Computed values

Q: What does r²SCAN+rVV10 give for a pair of nitrogen atoms replacing neighboring selenium atoms on opposite faces of a free-standing 2H-phase MoSe2 monolayer (remark: not checked against measurements)?
A: The binding energy (positive if they attract) (between neutral defects) is 0.21 eV.

Q: What does RPBE give for paired Al and Li vacancies in Al3Li (Pm-3m, No. 221) (remark: not checked against measurements; its lowest form is 2 × Li vacancy plus Li on Al's site)?
A: The binding energy (positive if they attract) (2 × Li vacancy and Li on Al's site) is -0.02 eV.